| Crystal | Space group | Case | Theory | Remark | Result |
|---|---|---|---|---|---|
| single adatom of Ir on a one-layer-thick MoS₂ sheet | - | - | r²SCAN+rVV10 in VASP | this method missed its lab check on barriers | activation energy for adatom hopping along the easiest direction 1.081 eV |
| Ni | Fm3̄m, #225 | fully relaxed (001)[110] shear deformation | PBEsol | past the first instability in PBEsol | total magnetic moment per 1-atom cell at 17.5% shear strain 0.61 Bohr magnetons; total magnetic moment per 1-atom cell at 21% shear strain 0.61 Bohr magnetons; total magnetic moment per 1-atom cell at 24.5% shear strain 0.60 Bohr magnetons; total magnetic moment per 1-atom cell at 28% shear strain 0.58 Bohr magnetons |
| amorphous In-Ga-O with In:Ga = 3:1 | - | O atom (bonded to 3 In; 3.06 Å from the defect) at an O vacancy (charge 0; the missing O was bonded to 2 In and 2 Ga; nearest metals Ga at 1.5 Å, Ga at 1.7 Å, In at 2.5 Å, In at 2.7 Å and In at 3.6 Å) | r²SCAN | not checked against measurements; a learned potential made the glass; with the core hole its sign may differ | O 1s XPS binding energy shift (initial-state approximation) referenced to the mean of all O sites in the defect-free film -0.86 eV; initial-state O 1s core-level binding energy shift relative to the same atom in the defect-free structure 0.10 eV |
| Mo | Im3̄m, #229 | B-O interstitial pair, 108-site cell, pair separation 2.84 Å, 2 common host neighbours, B with 6 and O with 4 Mo neighbours | PBEsol on rescaled r²SCAN geometries | not checked against measurements; the interaction reaches far, so further shells and periodic images may matter | binding energy Eb (positive values indicate an attractive interaction) 0.370 eV |
| (V_O + 2H) defect near the interface of Si₄O₅N₂ with the Si(001) substrate | - | 4.7 Å into the a-Si₄O₅N₂ from interface 1 | HISS | one site in one model; the defect moves or rebonds away from this site; its rebonding leaves an atom further out short of a bond; its depth differs with its charge; not checked against measurements | binding energy relative to 2 atomic H (positive if bound), EF = 0 at the Si VBM 6.82 eV; binding energy relative to 2 free H atoms (positive if bound), Fermi level at mid-gap of Si 7.53 eV |
| interstitial Cl atom in the vicinity of the a-HfO₂/a-InGaZn₄O₇ interface | - | 3.2 Å into the amorphous InGaZn4O7 from interface 2, bonded to 3 Hf + 1 In + 1 Zn at charge +3, bonded to 2 Zn at charge -1, Fermi level at the VBM of amorphous InGaZn4O7, against Cl2 molecules | HISS | one site in one model; includes a wider rearrangement of the stack; not converged with the cell's size; its depth differs with its charge; not checked against measurements | defect formation energy in charge state +3 -2.31 eV; defect formation energy in charge state +2 -1.42 eV |
| amorphous In-Zn-O with In:Zn = 2:1 | - | O atom (bonded to 3 In; 3.56 Å from the defect) at interstitial H (charge -1; as H on metal; nearest metals Zn at 1.7 Å, In at 2.0 Å, Zn at 2.5 Å, In at 3.1 Å and In at 3.3 Å) | r²SCAN | such values missed their lab check; a learned potential made the glass; usually not the lowest form at this charge; includes a lasting rearrangement of the glass | ¹⁷O C_Q 4.73 MHz; EFG asymmetry parameter η 0.64 |
| Sb at the Σ5 (001) twist grain boundary in fcc Cu | - | Cu substitutional site, 1.1 Å off the boundary plane, 1 solute/0.64 nm² | r²SCAN | this method missed its lab check | energy change on moving the solute from a substitutional site in bulk Cu to the segregation site -0.57 eV |
| C-substituted AlP (F-43m, 1.56% C occupancy on the P site, 3.8×10²⁰ cm⁻³) | - | periodic neutral impurities, r2SCAN lattice of the undoped host | r²SCAN | the same calculation in HSE06 missed its lab check | SOC-induced change in optical effective mass (undoped host, rigid bands, same hole concentration) 8 % |
| wurtzite AlN | P63mc | C on N's site next to Hf on Al's site, charge +1, spin 1/2, about C3v symmetry, nucleus: Al with 4 N at 1.89 Å, 4.26 Å from the atom with the most spin, mean of 6 alike | r²SCAN on HSE06 geometries | - | e²qQ/h of ²⁷Al 1.11 MHz; spin density integrated over the atom's Voronoi cell 0.002 electrons |
| H-containing amorphous SiOCN (11 at.% H, simulated as Si₄₀O₄₀N₁₈C₁₀H₁₄) | - | reaction Si-O + H2S → Si-SH + H-O of one molecule with one Si-O bond, single typical site: bond length 1.62 Å, Si under attack with 3 O and 1 N neighbors, departing O with 2 Si neighbors and a bond angle of 120° | r²SCAN+rVV10 | this method missed its lab check on reaction energies; the glass is a bond-switching model; the attacked bond doesn't fully break | ΔrG at 25 °C and gas partial pressures of 1 bar each 2.49 eV; ΔrG at 400 °C and gas partial pressures of 1 bar each 3.12 eV; ΔrG at 900 °C and gas partial pressures of 1 bar each 3.91 eV |
| fcc Al Σ9 (221)/[11̄0] symmetric tilt GB with Bi substituted for Al | - | GB area per Bi atom 0.48 nm², pulled perpendicular to the GB at 0 K with Poisson contraction suppressed, GBs spaced 14 Å apart in a 80-site bicrystal of minimum transverse size 5.6 Å | RPBE | not checked against measurements | last normal stress before it first gives way 1.0 GPa |
| o-ZrO₂ (Pca2₁, polar) with 1.56% of O sites vacant and uncompensated | - | (001) film, -2% biaxial strain, Zr₃₂O₆₃ supercell, uniform switching with O crossing the cation planes via Pbcm | r²SCAN | the same calculation in r2SCAN+rVV10 missed its lab check; real films switch at far lower fields | ideal coercive field from the steepest point of the switching energy profile, forward 16.5 MV/cm; Ec (intrinsic, max. path slope, backward) 16.6 MV/cm |
| monoclinic Ga₂O₃ | - | C–Si complex (CO–SiGa), charge 0, at a 3-fold site of O and a 4-fold site of Ga, C1 symmetry, local vibrational mode: the 3rd highest of 4 | HSE06 at r²SCAN's lattice | its lab check passed, but had no case like this; may lie within the host's longitudinal optical band | ω_harm 839 1/cm |
| yttrium-doped HfO₂ in the polar Pca2_1 phase, Y on 6.25% of cation sites with compensating V_O on 1.56% of O sites | - | Hf₃₀Y₂O₆₃ SQS supercell, one configuration, matched to the polar phase's (111) plane at -2% biaxial strain, own lowest-energy orientation | r²SCAN | not checked against measurements | pseudocubic lattice parameter, shortest axis 5.023 Å; intermediate axis length of the pseudocubic unit cell 5.057 Å; pseudocubic long-axis length 5.211 Å |
| amorphous 4:2:3 indium-gallium-zinc oxide | - | O atom (neighbours Zn at 1.96 Å (which has 3 O), Zn at 2.00 Å (4 O), In at 2.16 Å (5 O), In at 2.20 Å (4 O); 2.58 Å from the defect) at an O vacancy (charge 0; the missing O was bonded to 2 In and 1 Zn; nearest metals In at 1.8 Å, Zn at 2.0 Å, In at 2.1 Å, In at 3.5 Å and Ga at 3.5 Å), spectrum broadened by 1 eV, photon energies calibrated using the experimental ZnO peak | r²SCAN with a full core hole | not checked against measurements; a learned potential made the glass | absolute height of the 1st of 3 peaks in the oxygen K-edge absorption spectrum 0.80 Mb; absolute height of the 2nd of 3 peaks in the oxygen K-edge absorption spectrum 0.90 Mb; σ_peak (O K-edge XAS, peak 3 of 3) 0.49 Mb |